Bi replacing W in a sheet of WSeTe (1 in every 12 substituted) was studied in r²SCAN, where its calculated max. energy gap near EF equals 0.274 eV and its calculated E_gap (HOMO-LUMO) equals 0.274 eV.
Within HSE, a neutral Sb-on-P antisite in Na4Mg4Sb3P (space group Cm) (48-atom cell) is found to have a calculated max. energy gap near EF of 1.246 eV and a calculated E_gap (HOMO-LUMO) of 1.246 eV.